When TiIrTe4 in P2/m is calculated with r2SCAN+rVV10, the electric field gradient V_zz at Ti is -4.08 ×10²¹ V/m², the asymmetry parameter of the electric field gradient at Ti is 0.20, the Ti quadrupolar coupling magnitude is 24.4 MHz and the highest ν_NQR(Ti) is 5.20 MHz.

We ran r2SCAN on CaPt5B2 in #71 and found that its electric field gradient V_zz at Ca is 1.91 ×10²¹ V/m², its asymmetry parameter of the electric field gradient at Ca is 0.19, its Ca quadrupolar coupling magnitude is 1.88 MHz, its highest ν_NQR(Ca) is 0.401 MHz, its electric field gradient V_zz at B is 1.51 ×10²¹ V/m² and its asymmetry parameter of the electric field gradient at B is 0.29.

We ran r2SCAN+rVV10 on Ba3Te2Se in #71 and found that its electric field gradient V_zz at Te is 1.28 ×10²¹ V/m², its asymmetry parameter of the electric field gradient at Te is 0.20, its electric field gradient V_zz at Se is 1.92 ×10²¹ V/m² and its asymmetry parameter of the electric field gradient at Se is 0.86.

When Rb2KOBr in #123 is calculated with r2SCAN+rVV10, the electric field gradient V_zz at Br is -1.47 ×10²¹ V/m², the asymmetry parameter of the electric field gradient at Br is 0.00, the Br quadrupolar coupling magnitude is 11.0 MHz and the highest ν_NQR(Br) is 5.48 MHz.